| Compound | Symmetry | Functional | Remark | Result |
|---|---|---|---|---|
| Mn2OF2 | C2/c | r2SCAN+U | - | maximum magnetic moment on an individual atom 4.09 μ_B; saturation magnetization 0.00 T; energy advantage of parallel spin alignment over the best alternative arrangement -60 meV per magnetic atom |
| MnTaNb2S6 | P21 | r2SCAN+rVV10 | the magnetic order is undecided | maximum magnetic moment on an individual atom 4.14 μ_B; saturation magnetization 0.00 T; Fermi-level spin polarization magnitude 0.00 % |
| Bi9Co2La9 | I4/mmm | r2SCAN | the magnetic order is undecided | maximum magnetic moment on an individual atom 1.74 μ_B; saturation magnetization 0.00 T; Fermi-level spin polarization magnitude 0.00 %; energy advantage of parallel spin alignment over the best alternative arrangement -2 meV per magnetic atom |
| FeGeF7 | C222_1 | r2SCAN+U+rVV10 | - | maximum magnetic moment on an individual atom 4.09 μ_B; saturation magnetization 0.00 T; energy advantage of parallel spin alignment over the best alternative arrangement -45 meV per magnetic atom |
| Li3FeO4 | Pmn21 | r2SCAN+U | - | maximum magnetic moment on an individual atom 2.37 μ_B; saturation magnetization 0.00 T; energy advantage of parallel spin alignment over the best alternative arrangement -2 meV per magnetic atom |
| AuLi2F6 | P4_2/mnm | r2SCAN | - | maximum magnetic moment on an individual atom 0.40 μ_B; saturation magnetization 0.00 T; energy advantage of parallel spin alignment over the best alternative arrangement -28 meV per magnetic atom |
| Pt3NiCoMo2 | P2_1/m | r2SCAN | the magnetic order is undecided | maximum magnetic moment on an individual atom 1.65 μ_B; saturation magnetization 0.14 T; Fermi-level spin polarization magnitude 11 %; energy advantage of parallel spin alignment over the best alternative arrangement 1 meV per magnetic atom |
| Mn2FeOsO6 | R3 | r2SCAN+U | - | maximum magnetic moment on an individual atom 4.11 μ_B; saturation magnetization 0.22 T; energy advantage of parallel spin alignment over the best alternative arrangement -210 meV per magnetic atom |